DFT results

monoclinic Eu<sub>2</sub>BN<sub>2</sub>I [#11] was studied in PBE+U, where its largest spin moment on one atom equals 6.730 μB.